When VSiC₂ (P6₃mc) is calculated with SevenNet-l3i5 (machine-learned potential) (remark: without LO-TO splitting), the highest-frequency Γ mode without LO–TO splitting is 752 cm^-1.
We ran MACE-MPA-0 (machine-learned potential) on erbium orthotantalate (I-4m2) and found that its G_VRH is 49.20 GPa, its modulus of elasticity (Hill average) is 134.4 GPa, its C11 is 310.4 GPa, its C12 is 97.28 GPa, its C13 is 124.2 GPa and its C33 is 210.3 GPa.